formula, symmetry, case, method, remark, result
bare W(110) surface, -, "reaction MoCl5 → MoCl4* + Cl* at a full inhibitor layer of butyl(dimethylamino)dimethylsilane (bound by SiMe2(nBu)(NMe2) → SiC8H20N* + ½ H2; 2.0 per nm²), less one molecule per cell,, 1.48 nm² surface unit cell", rev-vdW-DF2//r²SCAN+rVV10, "not checked against measurements; from a constrained structure, not a true saddle; its electronic state is in doubt", activation barrier from the adsorbed state 0.37 eV
an adatom of Bi on free-standing monolayer 2H-MoSe2, -, -, r²SCAN+rVV10, not checked against measurements, "ΔE_f (q = 0, solid Bi reference) 2.21 eV"
interstitial O at the coincidence interface of tetragonal MoSi2(110) with two sheets of graphene, -, "0.71 nm² per solute atom, 4:13 coincidence of surface unit cells, 13.9° in-plane rotation, strain in graphene of 2.1% and 1.8%", RPBE+D4, "the same calculation in r2SCAN missed its lab check; an idealized interface, with no sites tried inside the graphene", Rice-Wang strengthening energy per solute atom (negative if embrittling) with the solute on the graphene fracture surface 4.05 eV
ferroelectric orthorhombic HfO2, -, "Zr on the Hf site, lowest formation energy configuration for each q", DFT-r2SCAN, not checked against measurements, "P_min (q = 0), lowest principal value of the elastic dipole tensor P_ij (P > 0 for expansion) 0.9 eV; intermediate eigenvalue of the elastic dipole tensor in charge state 0 (positive for lattice expansion) 1.0 eV; P_1 in the 0 charge state (elastic dipole principal values ordered P_1 ≥ P_2 ≥ P_3, positive for dilatation of the crystal) 1.4 eV"
"Cu2O(100) surface bearing 5.6 bridging OH groups per nm², representing the native oxide of copper", -, "reaction O-H* + HfCl4 → O-HfCl3* + HCl at a full inhibitor layer of (dimethylamino)trimethylsilane (bound by SiMe3(NMe2) + H* → SiC3H9* + C2H7N; 2.8 per nm²), less one molecule per cell,, 1.43 nm² surface unit cell", r²SCAN+rVV10, not checked against measurements, "apparent barrier (transition state vs. separated reactants) -0.78 eV; activation barrier from the adsorbed state 0.94 eV; transition-state energy difference between the inhibited and uninhibited surfaces (inhibited − uninhibited, each at its best site) 0.14 eV; ΔE_rxn (separated reactants → adsorbed products) -0.87 eV; reaction energy including product desorption, relative to the separated reactants -0.68 eV"
CF adsorbed on the fluorinated α-Al2O3(0001) surface with a bridging F density of 15.3 nm⁻², -, "coverage 0.73 × 10¹⁴ cm⁻², molecular state", r²SCAN+rVV10, "at best metastable, as a reacted form is lower in r2SCAN+rVV10", net Bader charge of the adsorbate 0.01 e; change in vacuum level on adsorption 0.04 eV; adsorbate spin magnetic moment from Hirshfeld partitioning (absolute value) 0.98 μB
dissociation step *CH3NH → *CH3 + *NH on the (111) facet of NiSi terminated by both Ni and Si, -, -, rev-vdW-DF2, not checked against measurements, reaction energy with each species adsorbed separately -0.91 eV
freestanding 2H-phase WSe2 monolayer with one Se atom replaced by C under 2% in-plane biaxial compression, -, -, r²SCAN+rVV10, -, thermodynamically stable charge state with the Fermi level at mid-gap 0.00 e
TiAl3, I4/mmm, "Fe on the Al site, most stable of the symmetry-inequivalent sites", RPBE on r²SCAN geometries, not checked against measurements, "Fe impurity formation energy, referenced to bulk Fe and bulk Al 1.04 eV"
B2 on Ru/Si-terminated RuSi(110) (CsCl prototype), -, -, rev-vdW-DF2, -, net Bader charge of the adsorbate -1.37 e; adsorption-induced work function shift Δφ for a surface area of 0.97 nm² per adsorbate -0.01 eV; highest harmonic wavenumber of the adsorbate 881 cm⁻¹
reaction MoCp(CO)2(NO)* → MoCp(CO)2* + NO* on Mo(110) precovered with 11.4 H per nm², -, 1.75 nm² surface supercell, harmonic transition-state theory on optB88-vdW//rev-vdW-DF2, "the same calculation in rev-vdW-DF2 missed its lab check on clean surfaces' barriers; only an estimate, as no saddle converged; may be too fast, as any rise to the separated fragments isn't counted", "log10 of the reactive uptake coefficient at 300 °C, excluding site blocking by the layer 0.0"
clean Si(100)-p(2×2) with buckled dimers, -, "C atom (bonded to 3 H and N; one of 4 alike) of intact adsorbed SiH2(NMe2)2, adsorbate coverage of 0.85 per nm²", PBEsol ΔSCF on r²SCAN+rVV10 geometries, "not checked against measurements; partly dissociated, with a bond stretched by over 18%", core-level C 1s binding-energy shift (relative to C bonded to 3 H and N in gaseous SiH2(NMe2)2) -0.22 eV